formula  system  method  remark  quadrupole coupling C_Q of ¹⁷O [MHz]
amorphous InGaZnO4 quenched at 270 K/ps  O atom (bonded to 2 In and 1 Ga; 3.74 Å from the defect) at an O vacancy holding two H (charge +2; as one H on metal and a hydroxyl; the missing O was bonded to 1 In, 1 Ga and 2 Zn; nearest metals Ga at 1.8 Å, Zn at 2.1 Å, In at 2.3 Å, Zn at 2.5 Å and Zn at 3.3 Å)  LAK on r2SCAN geometries  such values missed their lab check; a learned potential made the glass  4.48